Computed values

1. CaZn2As2 (space group P-3m1), (11-20) surface: r²SCAN adsorption energy of whole H2 in r2SCAN -0.13 eV
2. Cu2GaBS4 (space group I-4): an optimally tuned hybrid (PBE-based, with a spin-orbit correction) calculated excess of the least direct gap over the band gap, by the optimally tuned hybrid 0.00 eV